Computed values

According to RPBE//rev-vdW-DF2, the bond scission of adsorbed CH3CH2OH that gives CH3CHOH* and H* on ruthenium (0001) has an activation barrier relative to the adsorbed reactant of 0.83 eV and a transition-state energy relative to the gas-phase reactant of 0.80 eV. According to RPBE//rev-vdW-DF2, 1,3-CHD* → cyclo[CH2CHCHCHCHCH]* + H* on the Mo(111) surface (chd: 1,3-cyclohexadiene) has an activation barrier relative to the adsorbed reactant of 0.35 eV and a transition-state energy relative to the gas-phase reactant of -0.60 eV.